Simulation summary

When the reaction CH3OH* + Cl* → CH3O* + HCl* on Rh(100) is calculated with optB88-vdW//rev-vdW-DF2 (remark: the same calculation in rev-vdW-DF2 missed its lab check; freeing the products takes more than this barrier; the path's real top is probably higher; only an estimate, as no saddle converged; a reactant or product has no intact minimum), the activation barrier from the separately adsorbed reactants is 1.35 eV.

We ran rev-vdW-DF2 on the reaction Al(N(CH3)2)2* + NiCl2* → Al(N(CH3)2)2Cl* + NiCl* on Al-terminated NiAl(100) (remark: this method missed its lab check; the saddle is only one stage's, and another may be higher; DFT didn't follow the whole path) and found that its activation barrier from the separately adsorbed reactants is 0.69 eV.

We ran r²SCAN+rVV10//rev-vdW-DF2 on the reaction Ru(cymene)(tmm)* + O* → Ru(CH2C(CH)CH2)(cymene)* + OH* on Ru(0001) precovered with 5.0 O per nm² (1.59 nm² cell, cymene: p-cymene, tmm: trimethylenemethane) (remark: the same calculation in rev-vdW-DF2 missed its lab check on clean surfaces' barriers) and found that its activation barrier from the separately adsorbed reactants is 0.94 eV.

We ran rev-vdW-DF2 on the reaction Ir(CH2CHCH2)3* + O* → Ir(CH2CHCH2)2* + CH2CH(CH2)O* on Ir(211) precovered with 7.7 O per nm² (1.82 nm² cell) (remark: this method missed its lab check on clean surfaces' barriers; the barrier may be too low, as DFT didn't follow the whole path; DFT didn't follow the whole path) and found that its activation barrier from the separately adsorbed reactants is 2.79 eV.

We ran rev-vdW-DF2 on the Langmuir–Hinshelwood step MoO2Br2* + B* → MoO2Br* + BBr* on the (321) surface of Mo precovered with 16.2 B per nm² (in-plane cell area 1.11 nm²) (remark: this method missed its lab check on clean surfaces' barriers; it may split as it lands; the search may have missed a lower arrangement of the layer) and found that its activation barrier from the separately adsorbed reactants is 1.07 eV.

When the surface reaction Hf(NH)Cl2(ads) + H(ads) → Hf(NH)Cl(ads) + HCl(ads) on Hf/N-terminated HfN(100) is calculated with RPBE//rev-vdW-DF2 (remark: the path's real top is probably higher; a lower minimum lies just before the saddle; only an estimate, as no saddle converged; a reactant or product has no intact minimum), the activation barrier from the separately adsorbed reactants is 2.76 eV.